{"formula": "the reaction BHCl* → BCl* + H* on Rh(100)", "xc": "r2SCAN+rVV10//rev-vdW-DF2", "remark": "not checked against measurements", "reaction energy (each species adsorbed separately) [eV]": -0.99}